Computed values

crystal, system, method, remark, surface energy [J/m2]
(101) beta1-PdZn surface, film 4.4 angstroms in thickness, r2SCAN meta-GGA, doubtful: it includes the strain energy of another functional's geometry, 1.3